Computed values

- nitrided SiO2 on the (11-20) face of 4H-SiC, model's 2 Si atoms bonded to two C, one H and one N in the 4H-SiC in a stack: PBEsol on HSE06 geometries (remark: atoms' shifts narrowly missed their lab check; one small model of the interface; the frozen core made Si's shifts 12% too large in test molecules) mean initial-state Si 2p binding-energy shift (relative to the mean line inside the 4H-SiC) 0.07 eV, lowest initial-state Si 2p binding-energy shift (relative to the mean line inside the 4H-SiC) 0.04 eV, highest initial-state Si 2p binding-energy shift (relative to the mean line inside the 4H-SiC) 0.09 eV